DFT results

1. HfZrO4 in P21/m, No. 11: WC (remark: doubtful: the differences between the cells may be largely numerical noise or rounding) harmonic mean of the directional hole effective masses 1.229 mₑ